Formula & Symmetry & Theory & Remark & Result \\
\hline
AlOF & Pmmn & r2SCAN+rVV10 & - & incompressibility 84 GPa \\
LiMnO4Ti & C2/c, #15 & r2SCAN+U & - & total magnetic moment per atom 0.0 μ_B/atom \\
Br8Hg2PdRb2 & C2/m, #12 & GGA-PBE & - & calculated density 4.61 g/cc; decomposition energy ΔE_d (compound minus competing phases) 1 meV atom⁻¹; cohesive energy 2.15 eV/atom \\
BaHgO2 & P6_322, #182 & r²SCAN & - & total magnetic moment per atom 0.0 μ_B/atom \\
C2ClF3N2S2 & P-1, #2 & r2SCAN+D4 & - & total magnetic moment per atom 0.0 μ_B/atom \\
MgO6OsSr2 & I4/m, #87 & HSE & - & calculated VBM–CBM gap 0.8 eV \\
BeFe2O4 (beryllium ferrite) & Fd-3m, #227 & r2SCAN+U & - & calculated density 4.68 g/cc; decomposition energy ΔE_d (compound minus competing phases) 164 meV atom⁻¹ \\
KSiF5·H2O & Cmme & r2SCAN+rVV10 & - & total magnetic moment per atom 0.0 μ_B/atom \\
AlMgMnNi & F-43m, #216 & r²SCAN & - & total magnetic moment per atom 1.0 μ_B/atom \\
InSe2Y & Amm2, #38 & HSEsol & - & calculated smallest direct gap 0.36 eV; calculated density 6.44 g/cc \\
cubic double perovskite CrO6Sr2W & - & r²SCAN & - & enthalpy of formation -2.8 eV/atom \\
AlF3 (aluminium trifluoride) & P4_132, #213 & r²SCAN & - & total magnetic moment per atom 0.0 μ_B/atom \\
KTl2 & P6/mmm, #191 & r²SCAN & - & cell volume per atom 34 Å^3/atom \\
Mo6PaS8 & R-3, #148 & r²SCAN & the magnetic order is undecided & largest atom-resolved magnetic moment 0.92 Bohr magnetons; μ_0M_s 0.04 T; energy of the lowest non-ferromagnetic order relative to the ferromagnetic state 2 meV per magnetic atom \\
Rb4Cu2Fe4O9 & C2 & r²SCAN & - & enthalpy of formation -1.5 eV/atom \\
FeMn3Sb4 & P-3m1, #164 & GGA-PBE & - & largest atom-resolved magnetic moment 3.06 Bohr magnetons; μ_0M_s 0.72 T; unsigned degree of spin polarisation at E_F 5 %; energy of the lowest non-ferromagnetic order relative to the ferromagnetic state 4 meV per magnetic atom \\
Al2MgSe4 & R-3m, #166 & r2SCAN+rVV10 & - & enthalpy of formation -1.1 eV/atom \\
PH2I2 & C2 & r2SCAN+D4 & - & calculated density 3.69 g/cc; decomposition energy ΔE_d (compound minus competing phases) 43 meV atom⁻¹ \\
BiCaRb & P4/nmm, #129 & HSE & - & calculated smallest direct gap 1.55 eV \\
Ba6I10Pt & P-1, #2 & r2SCAN+rVV10 & - & enthalpy of formation -1.8 eV/atom \\
BaN4SiW & I-4, #82 & HSE & - & calculated smallest direct gap 4.07 eV; calculated density 5.44 g/cc; decomposition energy ΔE_d (compound minus competing phases) -75 meV atom⁻¹ \\
GaLu2Ni3 & R-3m, #166 & r²SCAN & - & enthalpy of formation -0.5 eV/atom \\
Cr5K2S8 & R-3m, #166 & GGA-PBE & - & enthalpy of formation -0.7 eV/atom \\
CdSiTe4Zn & I-4, #82 & HSEsol & - & enthalpy of formation -0.3 eV/atom \\